At the CCSD(T) with measured sublimation enthalpies level, the reaction NiCp2(g) + 10 HCOOH(g) → Ni(s) + 20 CO(g) + 15 H2(g) shows an enthalpy of reaction at 298 K of 12.89 eV.
At the ωB97M(2) with measured sublimation enthalpies and rev-vdW-DF2's formation energy of the solid level, the overall deposition reaction Ni(CH2CHCH2)2(g) + 2 SiH3CH3(g) → NiSi2(s) + 3 C2H4(g) + C2H2(g) + 4 H2(g) (remark: the same calculation in ωB97M-V missed its lab check) shows an enthalpy of reaction at 298 K of 3.06 eV.
At the ωB97M(2) with measured sublimation enthalpies level, the reaction Pt(MeCp)(CH3)3(g) + 9 (CH3)2NNH2(g) → Pt(s) + 9 CH3NCH2(g) + 9 HCN(g) + 17 H2(g) (remark: the same calculation in ωB97M-V missed its lab check) shows an enthalpy of reaction at 298 K of 11.31 eV.
According to CCSD(T) with measured sublimation enthalpies and rev-vdW-DF2's formation energy of the solid, the reaction W(C6H6)2(g) + 4 SiH3Cl(g) → WSi2(s) + 2 SiCl2(g) + 6 C2H2(g) + 6 H2(g) has an enthalpy of reaction at 298 K of 11.69 eV.
According to ωB97M-V with measured sublimation enthalpies, the reaction Cu(acac)2(g) + H2(g) → Cu(s) + 2 Hacac(g) (Hacac: acetylacetone (enol), acac: acetylacetonate) (remark: this method missed its lab check) has an enthalpy of reaction at 298 K of -0.87 eV.
According to ωB97M-V with measured sublimation enthalpies, the reaction MoCp(CO)2(NO)(g) + 11/16 CH3CH2OH(g) → Mo(s) + 7/8 CpH(g) + 1/8 CH2CHCCH(g) + 11/16 CH3CHO(g) + 3/2 CO2(g) + 5/8 HCN(g) + 3/16 N2(g) (remark: this method missed its lab check) has an enthalpy of reaction at 298 K of -1.63 eV.
According to ωB97M-V with measured sublimation enthalpies and rev-vdW-DF2's formation energy of the solid, the reaction Ti(C6H6)2(g) + 1/2 Si2H6(g) → TiSi(s) + 2 C6H6(g) + 3/2 H2(g) (remark: this method missed its lab check) has an enthalpy of reaction at 298 K of -2.63 eV.
According to ωB97M(2) with measured sublimation enthalpies and rev-vdW-DF2's formation energy of the solid, the reaction 13/3 Al(CH3CH(CH2)CH3)3(g) + [RuCl2(CO)3]2(g) → Ru2Al3(s) + 4/3 AlCl3(g) + 13 CH3C(CH2)CH3(g) + 6 CO(g) + 13/2 H2(g) (remark: the same calculation in ωB97M-V missed its lab check) has an enthalpy of reaction at 298 K of 6.44 eV.
According to CCSD(T) with measured sublimation enthalpies and rev-vdW-DF2's formation energy of the solid, the reaction 5 Ti(CH3)2Cp2(g) + 9 SiH2I2(g) → Ti5Si3(s) + 10 CpH(g) + 6 SiHI3(g) + 5 C2H4(g) + 6 H2(g) has an enthalpy of reaction at 298 K of 7.49 eV.
According to CCSD(T) with measured sublimation enthalpies and rev-vdW-DF2's formation energy of the solid, the reaction 2 Ni(dmap)2(g) + SiHCl3(g) + H2(g) → Ni2Si(s) + 2 Hdmap(g) + 2 CH3N(CH3)CH2C(CH3)O(g) + 3 HCl(g) (Hdmap: 1-dimethylamino-2-propanol, dmap: 1-dimethylamino-2-propoxide) has an enthalpy of reaction at 298 K of 1.85 eV.
At the ωB97M(2) with measured sublimation enthalpies level, the reaction Ir(C2H4)2(acac)(g) + 14 HCOOH(g) → Ir(s) + 23 CO(g) + 29/2 H2(g) + 7 H2O(g) (acac: acetylacetonate) (remark: the same calculation in ωB97M-V missed its lab check) shows an enthalpy of reaction at 298 K of 14.57 eV.
According to ωB97M(2) with measured sublimation enthalpies and rev-vdW-DF2's formation energy of the solid, the reaction Ni(dmap)2(g) + 3 SiH2Cl2(g) → NiSi(s) + Hdmap(g) + CH3N(CH3)CH2C(CH3)O(g) + 2 SiHCl3(g) + 2 H2(g) (Hdmap: 1-dimethylamino-2-propanol, dmap: 1-dimethylamino-2-propoxide) (remark: the same calculation in ωB97M-V missed its lab check) has an enthalpy of reaction at 298 K of -0.40 eV.
According to ωB97M-V with measured sublimation enthalpies, the reaction Rh(Me-amd)(CO)2(g) + AlH3(N(CH3)3)(g) → Rh(s) + AlH2(Me-amd)(g) + N(CH3)3(g) + 2 CO(g) + 1/2 H2(g) (Me-amd: N,N'-dimethylacetamidinate) (remark: this method missed its lab check) has an enthalpy of reaction at 298 K of -0.77 eV.
At the CCSD(T) with measured sublimation enthalpies and rev-vdW-DF2's formation energy of the solid level, the reaction 2 NiCp(NO)(g) + 5 [Al(CH3)2Cl]2(g) + 25/2 H2(g) → Ni2Al3(s) + 2 AlCp(g) + 5 Al(CH3)Cl2(g) + 15 CH4(g) + 2 NH3(g) + 2 H2O(g) shows an enthalpy of reaction at 298 K of -9.21 eV.
At the ωB97M-V with measured sublimation enthalpies level, the reaction Co(iPr-amd)2(g) + 12 O2(g) → Co(s) + 12 CO2(g) + 4 HCN(g) + 15 H2(g) (iPr-amd: N,N'-diisopropylacetamidinate) (remark: this method missed its lab check) shows an enthalpy of reaction at 298 K of -40.25 eV.
At the CCSD(T) with measured sublimation enthalpies level, the reaction 2 WOF4(g) + 3/4 Si2H6(g) → W(s) + WO2F2(g) + 3/2 SiF4(g) + 9/4 H2(g) shows an enthalpy of reaction at 298 K of -5.81 eV.
According to ωB97M-V with measured sublimation enthalpies, the reaction Ru(CH3)Cp(CO)2(g) + 2 HCHO(g) → Ru(s) + 3 C2H2(g) + 4 CO(g) + 3 H2(g) (remark: this method missed its lab check) has an enthalpy of reaction at 298 K of 6.77 eV.
According to ωB97M-V with measured sublimation enthalpies and rev-vdW-DF2's formation energy of the solid, the reaction 5 MoH2Cp2(g) + 3 SiH3N(CH3)2(g) → Mo5Si3(s) + 10 CpH(g) + 3 CH3NCH2(g) + 6 H2(g) (remark: this method missed its lab check) has an enthalpy of reaction at 298 K of -1.17 eV.
According to ωB97M(2) with measured sublimation enthalpies and rev-vdW-DF2's formation energy of the solid, the overall reaction Ti(N(CH3)2)4(g) + 2 SiH3N(CH3)2(g) → TiSi2(s) + 4 HN(CH3)2(g) + 2 CH3NCH2(g) + 2 H2(g) (remark: the same calculation in ωB97M-V missed its lab check) has an enthalpy of reaction at 298 K of 2.25 eV.
At the ωB97M-V with measured sublimation enthalpies and rev-vdW-DF2's formation energy of the solid level, the reaction Ta((CH3)3CN)(N(CH3)2)3(g) + 2 SiH2Cl2(g) → TaSi2(s) + CH3C(CH2)CH3(g) + 2 CH3NCH2(g) + 2 HCN(g) + 7/2 H2(g) + 4 HCl(g) (remark: this method missed its lab check) shows an enthalpy of reaction at 298 K of 8.27 eV.
At the CCSD(T) with measured sublimation enthalpies and rev-vdW-DF2's formation energy of the solid level, the reaction Ni(CO)4(g) + Al(CH3)3(g) → NiAl(s) + 4 CO(g) + 3 CH3(g) shows an enthalpy of reaction at 298 K of 5.61 eV.
At the ωB97M-V with measured sublimation enthalpies and rev-vdW-DF2's formation energy of the solid level, the reaction 5 Al(CH3CH(CH2)CH3)3(g) + Ni(Me-amd)2(g) → NiAl3(s) + 2 Al(CH3CH(CH2)CH3)2(Me-amd)(g) + 11 CH3C(CH2)CH3(g) + 11/2 H2(g) (Me-amd: N,N'-dimethylacetamidinate) (remark: this method missed its lab check) shows an enthalpy of reaction at 298 K of 1.61 eV.
At the CCSD(T) with measured sublimation enthalpies and rev-vdW-DF2's formation energy of the solid level, the reaction 2 Al(C2H5)3(g) + 1/2 [Cu(Me-amd)]2(g) → CuAl2(s) + CH3CHNCH3(g) + 6 C2H4(g) + HCN(g) + 7/2 H2(g) (Me-amd: N,N'-dimethylacetamidinate) shows an enthalpy of reaction at 298 K of 5.39 eV.